Task: estimate the LDA result for the (110) surface of NbCu2Zn3 (P4/mmm) (6.0 Å film).
Answer: E_vac − EF 4.28 eV

Q: What does AK13 give for Ru at the Ag position in chalcopyrite silver gallium telluride (substitution level 1/8) (remark: doubtful)?
A: The total magnetization of the cell is 0.333 μ_B and the maximum local spin moment is 0.253 μ_B.

Task: estimate the r2SCAN+SOC result for cubic Cu4PtTa (F-43m, no. 216) (remark: doubtful: the average over energy may be far from the value at the Fermi level itself, and can even change the other way).
Answer: near-Fermi-level density of states (DOS, window half-width ≈ 0.4 eV) 0.421 states/eV per atom

Task: estimate the r2SCAN+rVV10 result for Ag at the Zr position (8-fold site) in tetragonal GeO8Zr3 (I-42m, no. 121) (substitution level 1/6).
Answer: total magnetization of the cell 1 μ_B and maximum local spin moment 0.259 μ_B

Q: What does AM05 give for vanadium at the Ti position in tetragonal ScSiTi (P4/nmm, no. 129) (substitution level 1/8)?
A: The near-Fermi-level density of states (DOS, window half-width ≈ 0.4 eV) is 0.916 states/eV per atom.

Task: estimate the HSE12s result for a sheet of Ti2ZrMoTe8 (remark: doubtful: this k-mesh is coarse for a metal).
Answer: E_vac − EF 5.19 eV

Q: What does MACE-MPA-0 (machine-learned potential) give for the (100) surface of ScTaO4 (Pmn21) (7.8 Å film)?
A: The surface energy per unit area is 0.54 J m⁻².

Task: estimate the r²SCAN result for Nb substituting for Zn (site 2 of 2) in 4H-ZnS (P63mc) (1 in 16).
Answer: total magnetization of the cell 2.938 μ_B and maximum local spin moment 1.657 μ_B